First-principles data

With HSE06 hybrid DFT, we obtain for a neutral K$_\text{Cs}$ center in Cs$_2$KIrH$_6$ (cesium potassium iridium hydride) [#225] (relative to the pure elements, supercell of 40 atoms) (remark: doubtful: it includes the strain energy of another functional's geometry) a formation enthalpy of -0.04 eV. With r2SCAN meta-GGA, we obtain for a neutral Ga-on-Cr antisite in Cr2FeGaN [P4/mmm] (30-atom cell, from the pure elements) (remark: doubtful: the cell may not be fully relaxed) a formation enthalpy of 1.43 eV. Calculations on a neutral B$_\text{As}$ center (site 1 of 2) in B$_3$N$_2$As [#156] (relative to the pure elements, supercell of 48 atoms) with TM (remark: doubtful: it includes the strain energy of another functional's geometry) yield a formation enthalpy of -2.86 eV. Calculations on a neutral O vacancy (next to 1 Mn and 1 Nb) in Ba3MnNb2O9 [P-3m1] (30-atom cell, from the pure elements) with HSE06 hybrid DFT (remark: doubtful: it includes the strain energy of another functional's geometry) yield a formation enthalpy of 6.22 eV. With PET-OMat-S+D3(BJ) (machine-learned potential), we obtain for a neutral As$_\text{Sb}$ center in Al$_4$P$_2$AsSb [#82] (relative to the pure elements, supercell of 40 atoms) a formation enthalpy of -0.81 eV. Calculations on a neutral Se-on-Hg antisite (site 4 of 5) in CdHg5SeTe5 [P1] (24-atom cell, from the pure elements) with PET-OMAD-S (machine-learned potential) yield a formation enthalpy of 1.36 eV. With SOGGA, we obtain for a neutral Li$_\text{i}$ center in Ba$_2$Zr$_6$O$_{13}$ (barium zirconium oxide) [#12] (relative to the pure elements, supercell of 42 atoms) (remark: doubtful: it includes the strain energy of another functional's geometry) a formation enthalpy of 0.33 eV. With TM, we obtain for a neutral Te$_\text{W}$ center (site 1 of 4) in TaW$_4$S$_9$Te [#160] (relative to the pure elements, supercell of 45 atoms) (remark: doubtful: it includes the strain energy of another functional's geometry) a formation enthalpy of 5.24 eV. Calculations on a neutral V$_\text{In}$ center (13-fold site) in intermetallic Zr$_4$MoIn$_3$ [#123] (relative to the pure elements, supercell of 32 atoms) with HSE06 hybrid DFT (remark: doubtful: it includes the strain energy of another functional's geometry) yield a formation enthalpy of 1.77 eV. Calculations on a neutral Y-on-Pt antisite (5-fold site) in Y2TiPt3Al4 [P-4m2] (30-atom cell, from the pure elements) with optB88-vdW (remark: doubtful: it includes the strain energy of another functional's geometry) yield a formation enthalpy of 4.68 eV. With r²SCAN+D3(BJ)-ATM, we obtain for a neutral In vacancy (site 2 of 5) in In5Ga2P3As4 [Cm] (42-atom cell, from the pure elements) (remark: doubtful: it includes the strain energy of another functional's geometry) a formation enthalpy of 3.78 eV. Calculations on a neutral Se vacancy (site 1 of 3) in Ga2Se3 [C2/m] (30-atom cell, Ga-rich) with r²SCAN+D3(BJ) yield a formation enthalpy of 1.48 eV. Calculations on a neutral V$_\text{Cu}$ center in intermetallic Ag$_5$Cu [#123] (24-atom supercell, Cu-rich conditions) with HSE06 hybrid DFT (remark: doubtful: it includes the strain energy of another functional's geometry) yield a formation enthalpy of 0.50 eV. With r2SCAN meta-GGA, we obtain for a neutral V$_\text{Cd}$ center in Sr$_2$CdAs$_2$ (strontium cadmium arsenide) [#36] (relative to the pure elements, supercell of 30 atoms) a formation enthalpy of 2.46 eV. Calculations on a neutral Pt vacancy in Nb2PtNi [P4/mmm] (32-atom cell, from the pure elements) with BEEF-vdW (remark: doubtful: it includes the strain energy of another functional's geometry) yield a formation enthalpy of 3.43 eV. Calculations on a neutral V$_\text{P}$ center (next to 2 Al and 2 Ga) in Ga$_4$Al$_2$N$_3$P$_3$ [#3] (relative to the pure elements, supercell of 24 atoms) with WC (remark: doubtful: it includes the strain energy of another functional's geometry) yield a formation enthalpy of 1.32 eV. With HSE06 hybrid DFT, we obtain for a neutral Sn-on-Ge antisite (next to 1 Se and 5 Te) in Sn2Ge4SeTe5 [Pm] (24-atom cell, from the pure elements) (remark: doubtful: it includes the strain energy of another functional's geometry) a formation enthalpy of -0.40 eV. With r²SCAN+SOC, we obtain for a neutral Zn-on-Cd antisite (site 1 of 2) in Cd3ZnS4 [Amm2] (32-atom cell, from the pure elements) (remark: doubtful: it includes the strain energy of another functional's geometry) a formation enthalpy of -0.20 eV. Calculations on a neutral V$_\text{Ga}$ center (5-fold site) in intermetallic LaRhGa$_6$ [#123] (relative to the pure elements, supercell of 32 atoms) with r2SCAN meta-GGA yield a formation enthalpy of 1.14 eV. With HSE06 hybrid DFT, we obtain for a neutral S$_\text{Pb}$ center (site 1 of 3) in Pb$_5$SnS$_6$ (lead tin sulfide) [#12] (relative to the pure elements, supercell of 36 atoms) (remark: doubtful: it includes the strain energy of another functional's geometry) a formation enthalpy of 1.73 eV. Calculations on a neutral V$_\text{Co}$ center (next to 8 Co and 4 Pd) in intermetallic Co$_5$Pd$_3$ [#139] (32-atom supercell, Pd-rich conditions) with PET-OMat-S (machine-learned potential) yield a formation enthalpy of 1.56 eV. Calculations on a neutral O vacancy in quadruple perovskite SrFe4Cu3O12 [Im-3] (40-atom cell, from the pure elements) with GGA-PBEsol (remark: doubtful) yield a formation enthalpy of 2.58 eV. With HSE06 hybrid DFT, we obtain for a neutral V$_\text{Ga}$ center (9-fold site) in intermetallic La$_2$ZnGa$_2$ [#12] (relative to the pure elements, supercell of 30 atoms) (remark: doubtful: it includes the strain energy of another functional's geometry) a formation enthalpy of 2.21 eV. With rev-vdW-DF2, we obtain for a neutral N interstitial in CaPt3B [P-6m2] (30-atom cell, from the pure elements) (remark: doubtful: it includes the strain energy of another functional's geometry) a formation enthalpy of 1.80 eV. Calculations on a neutral Ge$_\text{Ni}$ center (4-fold site) in La$_2$Ni$_3$GaGe$_4$ (lanthanum nickel gallium germanide) [#115] (relative to the pure elements, supercell of 30 atoms) with HSE06 hybrid DFT (remark: doubtful: it includes the strain energy of another functional's geometry) yield a formation enthalpy of 0.78 eV. Calculations on a neutral He$_\text{i}$ center in Hf$_2$FeSi$_2$ (hafnium iron silicide) [#12] (relative to the pure elements, supercell of 30 atoms) with r²SCAN+SOC (remark: doubtful: it includes the strain energy of another functional's geometry) yield a formation enthalpy of 3.04 eV. Calculations on a neutral H interstitial in Li2MnTeO6 [C2] (30-atom cell, from the pure elements) with GGA-PBEsol yield a formation enthalpy of -0.24 eV. With HSE06 hybrid DFT, we obtain for a neutral v$_\text{Ti}$ center (next to 4 C and 2 N) in Ti$_3$VC$_2$N$_2$ [#123] (relative to the pure elements, supercell of 32 atoms) (remark: doubtful: it includes the strain energy of another functional's geometry) a formation enthalpy of 6.13 eV. Calculations on a neutral Al vacancy (next to 1 As and 3 P) in Al8P6AsSb [Amm2] (32-atom cell, from the pure elements) with GGA-PBEsol yield a formation enthalpy of 4.34 eV. Calculations on a neutral V$_\text{Be}$ center (site 2 of 3) in intermetallic Be$_{12}$Au [#139] (52-atom supercell, Au-rich conditions) with GGA-PBEsol yield a formation enthalpy of 0.19 eV. Calculations on a neutral V$_\text{C}$ center (site 2 of 2) in TaNbC$_2$ (tantalum niobium carbide) [#160] (relative to the pure elements, supercell of 28 atoms) with r²SCAN-L (remark: doubtful: it includes the strain energy of another functional's geometry) yield a formation enthalpy of 2.22 eV. Calculations on a neutral V$_\text{Sc}$ center in intermetallic CaSc$_2$Cu$_9$ [#12] (relative to the pure elements, supercell of 36 atoms) with GGA-PBEsol yield a formation enthalpy of 1.99 eV.